Compound & Symmetry & Case & Method & Result \\
\hline
AsNaSr & Pnma, no. 62 & - & r2SCAN+rVV10 & magnetic moment 0.00 Bohr magnetons per atom \\
Cl2NbS2 & C2/m, no. 12 & temperature: 300 & Boltzmann equation in PET-MAD, on a structure that the potential relaxed and DFT didn't & MLIP-BTE ⟨κ_lat⟩ at 300 K 5.39 W/m·K; maximum directional lattice thermal conductivity κ_lat at T = 300 K (BTE with MLIP force constants) 9.77 W/m·K; LTC in the most thermally resistive direction at 300 K from the phonon Boltzmann equation with MLIP force constants 0.24 W/m·K; MLIP-based Boltzmann-transport lattice thermal conductivity anisotropy (highest/lowest direction) at 300 K 41.36; mean phonon thermal conductivity κ_ph at 300 K for isotopically pure material (Boltzmann transport, machine-learned force field) 5.43 W/m·K; phonon ⟨Γ/ω⟩ at 300 K (MLIP, BTE) 1.4 % \\
As2Be2Ca & P-3m1, no. 164 & - & r2SCAN+rVV10 & magnetic moment 0.00 Bohr magnetons per atom \\
FKO4SZn & P63, no. 173 & - & r2SCAN & ΔE_f -1.93 eV/atom \\